When the reaction Si-O + HF → Si-F + H-O of one molecule with one Si-O bond in SiO2 (amorphous) (3 typical bonds, averaged) is calculated with r²SCAN on r²SCAN+rVV10 geometries (remark: the same calculation in r2SCAN+rVV10 missed its lab check on reaction energies; a learned potential made the glass), the ΔE_rxn (vs. free molecule + empty glass, negative = favourable) is 0.37 eV.
When the reaction [CHO2]* + HfCl4 → Cl* + [CHO2]HfCl3 at a full inhibitor layer of HCOOH (bound by HCOOH + NH2* → CHO2* + NH3; 4.3 per nm²), less one molecule per cell, on non-crystalline Si3N4 with 4.3 surface NH2 and 4.3 surface NH per square nanometer (1.16 nm² supercell) is calculated with HSE06-D3(BJ)//r²SCAN+rVV10 (remark: not checked against measurements; its edge-sharing tetrahedra may be unusually reactive; one patch of a glass that a learned potential made; the slab has a lower form), the reaction energy to the adsorbed products, relative to the separated reactants is -1.00 eV and the energy of the separated products relative to the separated reactants is 0.28 eV.
We ran optB88-vdW//rev-vdW-DF2 on H2O* → OH* + H* on Ru(10-15) precovered with 8.9 O/nm² (surface cell area 1.35 nm²) (remark: not checked against measurements; the layer rearranges into a higher form than its reference, and a lower one may exist; the search may have missed a lower arrangement of the layer) and found that its energy of reaction with all species adsorbed separately is 0.58 eV.
We ran rev-vdW-DF2 on *SiH3F → *SiH2F + *H over Mo(321) (remark: not checked against measurements) and found that its energy of reaction with all species adsorbed separately is -1.06 eV.
When splitting of chemisorbed CH3C(C)CH2 into adsorbed CH2C(C)CH2 and a hydrogen adatom on Al-terminated Al3Ta(110) is calculated with rev-vdW-DF2 (remark: not checked against measurements), the energy of reaction with all species adsorbed separately is 0.47 eV.
We ran rev-vdW-DF2 on Al(C2H5)I* → AlI* + C2H5* on the Al-terminated γ-TiAl (110) surface (remark: this method puts whole depositions too far uphill) and found that its energy of reaction with all species adsorbed separately is 0.34 eV.
When the elementary step CH2C(O)CCHCHC* + O* → CHC(O)CCHCHC* + OH* on Rh(211) is calculated with optB88-vdW//rev-vdW-DF2 (remark: not checked against measurements), the energy of reaction with all species adsorbed separately is -0.01 eV.
We ran rev-vdW-DF2 on splitting of chemisorbed SiFI3 into adsorbed SiFI2 and an iodine adatom on Si-terminated CoSi2(111) (remark: not checked against measurements) and found that its energy of reaction with all species adsorbed separately is -1.37 eV.